Computed values

Compound; Space group; Case; Method; Remark; E_f [eV]
Ga3Al2P5; Cm; neutral P-on-Ga antisite (site 2 of 3), 30-atom cell, from the pure elements; LDA; doubtful: it includes the strain energy of another functional's geometry; 2.7
MgCd₂S₂Se; Cm; neutral magnesium interstitial, -2.4% biaxial strain in the (11-20) plane of the ordered structure, 24-atom supercell, referenced to the pure elements; PBE+D3; doubtful: it includes the strain energy of another functional's geometry; 1.4